Calculated properties

α-cristobalite SiO₂(101) with a single-silanol density of 4.9 nm⁻², reaction Sn-O-H* + Ti(OMe)4 → Sn-O-Ti(OMe)3* + MeOH (next cycle's ligand exchange; following O-H* + SnCl4 → O-SnCl3* + HCl and then O-SnCl3* + H2O → O-SnCl2(OH)* + HCl and then O-SnCl2(OH)* + H2O → O-SnCl(OH)2* + HCl and then O-SnCl(OH)2* + H2O → O-Sn(OH)3* + HCl; the grafted Sn is bonded to one O and one OH of the surface), 1.63 nm² supercell; r2SCAN+rVV10 (remark: other bonds change too; the starting surface has a lower form); surface-normal dipole of the simulation cell at the TS minus that of the surface before reaction (positive outwards): 0.42 e Å; post-reaction HOMO level of the slab relative to E_vac (any gaseous by-product removed): -7.02 eV; vacuum-referenced LUMO level of the slab after the step and desorption of any gaseous product: -3.09 eV; net change over the step in the simulation cell's out-of-plane dipole (positive outwards, initial surface to final surface, any gas-phase product removed): 0.24 e Å
amorphous Si₃N₄ with surface concentrations [F] = 4.3 nm⁻² and [NH] = 4.3 nm⁻², etch step (*N)3SiF + H(g) → (*N)2SiF• + *NH (H• breaking the Si-N back bond, from the N side), site Si initially bonded to F (1.58 Å), N (1.73 Å), N (1.77 Å) and N (1.80 Å), breaking the 1.73 Å bond, 1.16 nm² cell; r2SCAN+rVV10 (remark: one patch of a glass that a learned potential made; one site of one small amorphous model; the saddle covers only a later part of the step; the surface is metastable, as it has a lower form); out-of-plane dipole change per cell at the transition state (relative to the surface before reaction, positive outwards): 0.29 e Å; partial atomic charge (Hirshfeld) of the reacting N in the transition structure: -0.31 e; partial atomic charge (Hirshfeld) of the reacting Si in the transition structure: 0.55 e; partial atomic charge (Hirshfeld) of the reacting H in the transition structure: 0.12 e
(2×1)-reconstructed Ge(100) surface with each dimer atom capped by a single H, etch step (*Ge)2(*GeH)Ge• + FNO(g) → (*Ge)2(*GeH)GeF + NO(g) (the dangling bond taking F from FNO), 1.28 nm² surface cell; r2SCAN+rVV10; change in perpendicular dipole moment per cell from the starting surface to the end of the step (positive towards the vacuum, any evolved gas removed): -0.20 e Å
Si(100)-(2×1), with one NH2 and one H on each dimer, and every NH2 on the same side of the row, reaction N-H* + AlCl3 → N-AlCl2* + HCl (first ligand exchange), 1.18 nm² cell; r2SCAN+rVV10; net change over the step in the simulation cell's out-of-plane dipole (positive outwards, initial surface to final surface, any gas-phase product removed): -0.61 e Å
hydroxylated HfO₂(1̄11) of the monoclinic phase, with 2.3 terminal and 2.3 bridging OH groups per nm², reaction O-H* + BBr3 → O-BBr2* + HBr (first ligand exchange), 1.31 nm² supercell; r2SCAN+rVV10; net change over the step in the simulation cell's out-of-plane dipole (positive outwards, initial surface to final surface, any gas-phase product removed): -0.03 e Å